Computed values

1. Hf2PdSi2 [C2/m], (010) surface, 7.8 Å film: r2SCAN γ_surf 2.38 J m-2
2. AlAu (110) surface [P4/nmm], 10.0 Å film: r2SCAN γ_surf 0.53 J m-2
3. ordered Hf0.5Zr0.5As0.5P0.5 (11-20) surface [R3m], 7.3 Å film: r²SCAN+rVV10 (remark: doubtful: it includes the strain energy of another functional's geometry) γ_surf 2.02 J m-2
4. C2Ca2Ni (010) surface [P-3m1], 8.9 Å film: PET-OMat-S (machine-learned potential) γ_surf 0.52 J m-2
5. Au4MgTi (010) surface [Cmmm], 12.9 Å film: PBEsol γ_surf 1.76 J m-2
6. Se2SnTa (11-20) surface [P-6m2], 5.1 Å film: r2SCAN γ_surf 0.87 J m-2
7. Y2Cr2CSi2 [C2/m], (100) surface, 4.3 Å film: PBEsol γ_surf 2.59 J m-2
8. GeHf2 (101) surface [I4/mcm], 6.1 Å film: LDA (remark: doubtful: it includes the strain energy of another functional's geometry) γ_surf 2.41 J m-2
9. CaGaRhSr (11-20) surface [R3m], 10.6 Å film: rMS-RPBEl (remark: doubtful: it includes the strain energy of another functional's geometry) γ_surf 0.71 J m-2
10. PdAuNiSn2 [P3m1], (11-20) surface, 6.6 Å film: LDA (remark: doubtful: it includes the strain energy of another functional's geometry) γ_surf 1.24 J m-2
11. BaAu5 [P6/mmm], (10-10) surface, 16.0 Å film: rev-vdW-DF2 (remark: doubtful: it includes the strain energy of another functional's geometry) γ_surf 1.07 J m-2
12. HfO5Y2 (001) surface [Cmcm], 10.8 Å film: PBEsol γ_surf 1.38 J m-2
13. Au4Ca5Pd (110) surface [P4/mmm], 7.5 Å film: PBEsol γ_surf 0.74 J m-2
14. KBr3 [P-1], (001) surface, 21.0 Å film: PBEsol γ_surf 0.09 J m-2
15. Ag2AsS4Tl (100) surface [I222], 10.0 Å film: PBEsol (remark: doubtful: the cells may differ in a second way, such as a distortion that only some of them made, so their differences needn't come from the stated change) γ_surf 0.19 J m-2
16. CuF3Tl (100) surface [I4/mcm], 11.9 Å film: r²SCAN+rVV10+SOC (remark: doubtful: it includes the strain energy of another functional's geometry) γ_surf 0.50 J m-2
17. AlMo6Ti2 (110) surface [C2/m], 8.3 Å film: EAM (force field) γ_surf 2.21 J m-2
18. AgAl2Co (100) surface [I-4m2], 7.3 Å film: PET-OMat-S (machine-learned potential) γ_surf 1.36 J m-2
19. Ba2RhPdGa [P4/nmm], (100) surface, 8.9 Å film: PET-MAD-S 1.6 (machine-learned potential) γ_surf 0.73 J m-2
20. MgSr5 (10-10) surface [P-62m], 18.2 Å film: PBEsol γ_surf 0.43 J m-2
21. AuPd5 (010) surface [C2/m], 12.4 Å film: HSE06 (remark: doubtful: it includes the strain energy of another functional's geometry) γ_surf 1.54 J m-2
22. ordered Mg0.4Cd0.6S0.4Se0.6 (010) surface [Cm], 6.3 Å film: HISS (remark: doubtful: it includes the strain energy of another functional's geometry) γ_surf 0.48 J m-2
23. CuNiSc (100) surface [Cmcm], 5.9 Å film: r²SCAN+rVV10 γ_surf 1.97 J m-2
24. Cu4Ni (110) surface [I4/m], 11.9 Å film: PBEsol γ_surf 2.08 J m-2
25. AgO4PZn (100) surface [I-4], 12.8 Å film: LDA (remark: doubtful: it includes the strain energy of another functional's geometry) γ_surf 0.67 J m-2
26. Co2SiZn (110) surface [P4/mmm], 15.2 Å film: HSE06 (remark: doubtful: it includes the strain energy of another functional's geometry) γ_surf 1.98 J m-2
27. GaPt2Sc2 (100) surface [Immm], 4.2 Å film: PBEsol γ_surf 1.63 J m-2
28. L21 AlCu2Ti (110) surface, 8.4 Å film: PBEsol γ_surf 2.00 J m-2
29. AlNbTiW (110) surface [P4mm], 11.5 Å film: rev-vdW-DF2 (remark: doubtful: it includes the strain energy of another functional's geometry) γ_surf 2.49 J m-2
30. NiRhTaZn (100) surface [I-4m2], 5.8 Å film: WC γ_surf 2.79 J m-2
31. ordered Mg0.5Zn0.5Se (100) surface [Pmn21], 10.2 Å film: r²SCAN+D3(BJ) (remark: doubtful: it includes the strain energy of another functional's geometry) γ_surf 0.60 J m-2
32. ordered Ga0.4Al0.6P0.6Sb0.4 (010) surface [Imm2], 10.1 Å film: r²SCAN+SOC (remark: doubtful: it includes the strain energy of another functional's geometry) γ_surf 0.86 J m-2